1. the reaction Ir(EtCp)(chd)* + O* → Ir(EtCp)* + cyclo[CH(O)CHCH2CH2CHCH]* on Ir(111), chd: 1,3-cyclohexadiene: harmonic transition-state theory on RPBE//rev-vdW-DF2 (remark: the path may rise further; only an estimate, as no saddle converged) log10 of the forward rate constant in s⁻¹ (200 °C, per site at unit coverages) 0.6, log10 of the forward rate constant in s⁻¹ (300 °C, per site at unit coverages) 2.9, log10 of the forward rate constant in s⁻¹ (400 °C, per site at unit coverages) 4.6, log10 of the backward rate constant in s⁻¹ (300 °C, per site at unit coverages) -12.9
2. Al–CH3CH(CH2)CH3 bond cleavage, Al(CH3CH(CH2)CH3)* → Al* + CH3CH(CH2)CH3*, on Al/Sc-terminated Al3Sc (111): harmonic transition-state theory on r2SCAN+rVV10//rev-vdW-DF2 (remark: the same calculation in rev-vdW-DF2 missed its lab check on barriers) log10 of the forward rate constant in s⁻¹ (200 °C) -1.0, log10 of the forward rate constant in s⁻¹ (300 °C) 1.4, log10 of the forward rate constant in s⁻¹ (400 °C) 3.2, log10 of the backward rate constant in s⁻¹ (300 °C, per site at unit coverages) 4.4